DFT results

## SnGeSe2S2 (C2, monoclinic)
DFT-PBEsol results
E_mix (ref. SnGeS4 and SnGeSe4, both I-4): 2.434 meV per atom